Calculated properties

Compound, Space group, System, Method, Remark, Result, lab value
CrAu₅, #65, -, HSEsol, -, net magnetic moment 0.0 μB per atom, -
In₂SnPb, #119, -, r2SCAN, doubtful, mean Fermi velocity 10.05 10⁵ m/s, -
L11 PtCu, R-3m, at 6 GPa, r2SCAN, -, change in volume -2.548 %, -
Zr₆Ta₃IrRh₂, #65, -, BEEF-vdW, -, volume 19 Å³ per atom, -
RbK₂P, #225, -, PBEsol+D3(BJ)-ATM, -, bulk modulus 20 GPa, -
LaPtSbO₆, #149, "biaxial ε_∥ = +0.8%, (0001) plane", PBEsol, without LO-TO splitting, highest zone-center phonon frequency 657 cm⁻¹, -
Ba₂Ag₂Se₃, #12, -, N12, -, formation energy -1.1 eV per atom, -
ordered BaTi₀.₅Zr₀.₅O₃, #38, -, PBEsol, -, volume 14 Å³ per atom, -
LiIn₂SbS₂, #119, -, PBEsol, -, volume 26 Å³ per atom, -
ZrV₂O₄, #74, -, PBEsol, -, bulk modulus 227 GPa, -
HfNi5, F-43m, -, SevenNet-0 (machine-learned potential), without LO-TO splitting, highest zone-center phonon frequency 411 cm⁻¹, -
In₆GaP₂As₅, #160, -, PET-OMAD-S (machine-learned potential), -, shear modulus (Hill average) 26.85 GPa; Young's modulus (Hill average) 69.67 GPa; elastic constant C11 98.10 GPa; elastic constant C12 38.22 GPa; elastic constant C13 33.40 GPa; elastic constant C33 109.5 GPa, -
ordered V₃Al₀.₅Ga₀.₅, #200, -, PBEsol+SOC, -, density of states within about 0.2 eV of the Fermi level 1.873 states/eV per atom, -
KLaSrF6, P3, -, r2SCAN, doubtful, formation energy -4.1 eV per atom, -
B20-type manganese monogermanide, -, -, HSE06, doubtful, lowest optical phonon at the zone centre (negative if imaginary) 45.49 cm⁻¹, -
MnInSi, #47, -, r2SCAN, -, net magnetic moment 0.0 μB per atom, -
VPd₃Se₄, #215, -, PET-OMat-S (machine-learned potential), -, bulk modulus 32 GPa, -
ordered In₀.₃₇₅Ga₀.₆₂₅P₀.₂₅As₀.₇₅, #160, "(0001) plane strained biaxially by +1.6%, remaining dimensions unchanged", HSE06, -, theoretical band gap 0.5 eV, -
CeZrPd₂Sb₂, #164, -, MACE-MPA-0 (machine-learned potential), not the ground state; without LO-TO splitting, highest zone-center phonon frequency 186 cm⁻¹, -
ordered PdNiGe₀.₅Si₀.₅, #99, -, HSE06, -, theoretical band gap 0.0 eV, -
SO₃ (sulfur(VI) oxide), #14, "+4.5% shear, axes [001] and [010]", DD-RSH-CAM, -, theoretical smallest direct gap 11.00 eV, -
half-Heusler ZrNiGe, #216, -, MS2, -, mean electron effective mass 0.67 electron masses, -
Pt (platinum), -, "biaxial ε_∥ = +1%, (110) plane", r2SCAN, -, density 21.02 g/cm³; mean distance to the nearest neighbour 2.753 Å; shortest distance from Pt to its first shell of neighbours 2.753 Å; longest distance from Pt to its first shell of neighbours 2.814 Å; strain normal to the (110) plane -1.184 %, "unstrained Pt (cubic, Fm-3m): density = 21.5 g/cm³ (298 K)"
Y₂RuNiZn, #44, "biaxial ε_∥ = -1%, (001) plane", MACE-MPA-0 (machine-learned potential), -, "energy relative to the unstrained cell 1.628 meV/atom; mean in-plane stress, positive in tension -1.345 GPa", -